DFT results

Compound & Symmetry & System & Functional & Remark & m_e* [mₑ] \\
\hline
ordered In₀.₆Al₀.₄P & I-4m2, No. 119 & under biaxial strain of +1% in the (001) plane & PBEsol & - & 0.15 \\
Pb3ZrTi2O9 & Pm & +4.5% shear strain between [100] and [010] & r2SCAN & doubtful & 0.98 \\